Simulation summary

crystal  symmetry  functional  result
LiCaCoH6  #216  DFT-HSE06  calculated least direct gap 4.50 eV; calculated band gap with spin-orbit coupling 4.45 eV
RbScTiBr6  C2/c  r2SCAN+U+rVV10  calculated least direct gap 1.48 eV
C24H24O18Yb2  #2  DFT-HSE06  calculated least direct gap 3.79 eV
BiTiNbO6  #163  DFT-HSE06  calculated least direct gap 3.07 eV; calculated band gap with spin-orbit coupling 2.42 eV; calculated least direct gap with spin-orbit coupling 2.55 eV